Computed values

Compound; Case; Functional; Remark; PL FWHM (300 K, electron capture, initial charge 0) [eV]
4H-silicon carbide; Fe-on-Si substitution, 2b site, CN = 4 (C), d_avg = 1.89 Å; DFT-HSE06; this method missed its lab check on levels; 0.38